{"formula": "Ga3AsSe3", "sg": "Cm, #8", "xc": "r²SCAN+rVV10", "maximum phonon frequency [1/cm]": 307, "highest LO phonon frequency at Γ [1/cm]": 307, "phonon band center [1/cm]": 166, "Debye temperature from the first moment of the phonon density of states [K]": 319, "largest frequency gap in the phonon band structure [1/cm]": 19, "zero-point vibrational energy (ZPVE) [meV/atom]": 31.0}
{"formula": "AgAuSe4", "sg": "P2/c, #13", "xc": "r²SCAN", "remark": "may be too low, without LO-TO splitting", "maximum phonon frequency [1/cm]": 250}